First-principles data

Compound  Symmetry  Functional  Result
K2CoO2 (potassium cobalt oxide)  P2_1/c, monoclinic  r2SCAN+U  magnetic moment per atom 0.00 μB/atom
wurtzite-derived Zn2PN3  -  derived from HSE06+D3, and from the study of doping limits (r2SCAN, against HSE06's band edges)  width of the Fermi-level window between the doping limits 3.14 eV